Calculated properties

We ran r2SCAN+U on Mn2O(PO4) [Pnma] and found that its electron DOS mass mde is 3.1 m₀, its effective density of states for electrons at T = 300 K is 1.4e+20 per cm³, its energy difference from the first conduction band to the next with the same spin is 0.00 eV, its E_CBM(opposite spin) − E_CBM is 1.97 eV, its mh is 2.4 m₀ and its hole DOS effective mass is 2.8 m₀.
When Ra3V2S8 [R-3m] is calculated with r2SCAN+rVV10, the computed minimum vertical band gap in the presence of SOC is 1.74 eV.
When K2NaOCl [Amm2] is calculated with hybrid DFT (HSE06), the computed smallest direct gap is 2.73 eV and the computed band gap with SOC is 2.73 eV.
When CoRhPt [I4mm] is calculated with DFT (r2SCAN), the D(EF) with spin-orbit interaction is 0.68 per eV per atom and the binding energy per atom relative to free atoms (SOC included) is 5.08 eV/atom.
We ran DFT (r2SCAN) on Ag2GaSn [P2_1/m] and found that its cell volume per atom is 20 A^3/atom.
We ran DFT (r2SCAN) on ZrFe4Ir [F-43m] and found that its mean Bader atomic volume of zirconium is 12.7 Å³, its mean Bader atomic volume of iron is 12.0 Å³ and its mean Bader atomic volume of iridium is 21.3 Å³.
When FrHg3F7 [C2/m] is calculated with r2SCAN with spin–orbit coupling, the valence-band spin splitting is 0.00 meV, the α (VB spin splitting) is 0.00 eV Å, the energy separation of the spin-split conduction bands is 0.00 meV and the coefficient α of the linear-in-k spin splitting in the conduction band is 0.00 eV Å.
When RbClF6 [R-3] is calculated with r2SCAN shifted to the HSE06 gap, the threshold energy for direct absorption of 1 per micrometer is 4.63 eV, the computed onset–gap separation (E_onset − E_gap) is 0.04 eV, the threshold energy for direct absorption of 10 per micrometer is 4.63 eV, the direct-transition absorption coefficient α(589 nm) is 0.00 per μm and the limiting efficiency of a 0.5-micrometre-thick solar cell based on the direct absorption spectrum is 0.0 %.
When Ba2In3Al5 [P-4m2] is calculated with DFT (r2SCAN), the mass per unit volume is 4.82 g/cc.
When Hf2RhAl3 [R-3m] is calculated with DFT (r2SCAN), the imaginary dielectric function ε2 (interband only) at 3 eV is 9.9 and the imaginary dielectric function ε2 (interband only) at 5 eV is 9.9.
We ran DFT (r2SCAN) on ordered Na0.5Li1.5ZrS3 [C2/m] and found that its shortest Zr–S bond length is 2.39 Å, its shortest Li–S bond length is 2.58 Å and its shortest Na–S bond length is 2.76 Å.
We ran DFT (r2SCAN) on Sr2Pb3O8 [C2/m] and found that its K/μ is 2.72, its longitudinal acoustic velocity is 4.42 km/s, its transverse speed of sound is 2.19 km/s, its mean sound speed is 2.46 km/s, its T_Debye is 288 K and its κph,min is 0.76 W/(m K).
We ran DFT (r2SCAN) on Tl3Y2CrS6 [C2/m] and found that its net magnetization is 0.0 Bohr magnetons per atom.
When KHg2UCl6 [Fm-3m] is calculated with hybrid DFT (HSE06), the computed smallest direct gap is 1.88 eV.
We ran r2SCAN+rVV10 on K4EuGe2Se6 [C2] and found that its net magnetization is 0.5 Bohr magnetons per atom.
We ran DFT (r2SCAN) on Hf2NiAg3 [P4mm] and found that its ρλ along the worst axis is 143 ×10⁻¹⁶ Ω m².
When C11H12N4O [P-1] is calculated with r2SCAN+rVV10 shifted to the HSE06 gap, the n(0) is 1.78, the ε_inf is 3.15, the real part of the complex refractive index at 589 nm is 1.83, the double refraction at long wavelengths is 0.379, the optical birefringence at 589 nm is 0.450 and the Abbe number is 20.
We ran r2SCAN+rVV10 on C10H6Br2Cl2CuF2N2 [P21/c] and found that its net magnetization is 0.0 Bohr magnetons per atom.
When Sc3Mg7 [C2/m] is calculated with DFT (r2SCAN), the intensity reflection coefficient at 450 nm is 60 %, the intensity reflection coefficient at 550 nm is 60 %, the intensity reflection coefficient at 633 nm is 62 % and the intensity reflection coefficient at 650 nm is 62 %.
We ran DFT (r2SCAN) on MgF2 [I4_1/amd] and found that its K/μ is 2.33, its longitudinal acoustic velocity is 6.59 km/s, its transverse speed of sound is 3.44 km/s, its mean sound speed is 3.85 km/s, its T_Debye is 501 K and its κph,min is 1.4 W/(m K). In the lab, MgF2 (rutile, P42/mnm) shows a longitudinal speed of sound of 7.4 km/s (polycrystal) and a transverse speed of sound of 4.164 km/s (polycrystal, 298 K, ultrasonic pulse). In the lab, MgF2 (tetragonal, P42/mnm) shows a Debye temperature of 535 K (single crystal).
When TlUTe2Br [P2_1/m] is calculated with r2SCAN+rVV10 shifted to the HSE06 gap, the n(0) is 2.69, the ε_inf is 7.26, the real part of the complex refractive index at 589 nm is 3.04, the double refraction at long wavelengths is 0.357, the optical birefringence at 589 nm is 0.705 and the threshold energy for direct absorption of 1 per micrometer is 1.77 eV.
We ran DFT (r2SCAN) on TiV3C2P2 [P3m1] and found that its modulus of rigidity is 157 GPa, its Young's modulus is 382 GPa, its Poisson's ratio σ is 0.22, its mass per unit volume is 5.23 g/cc, its K is 225 GPa and its universal anisotropic index is 0.38.
We ran r2SCAN+U shifted to the HSE06 gap on MnIn2F8 [C2/m] and found that its threshold energy for direct absorption of 1 per micrometer is 4.11 eV, its computed onset–gap separation (E_onset − E_gap) is 0.90 eV, its threshold energy for direct absorption of 10 per micrometer is 7.00 eV, its direct-transition absorption coefficient α(589 nm) is 0.00 per μm and its limiting efficiency of a 0.5-micrometre-thick solar cell based on the direct absorption spectrum is 0.3 %.
When Sr2MnAlTe5 [Cmc2_1] is calculated with r2SCAN+rVV10, the compression modulus is 26 GPa.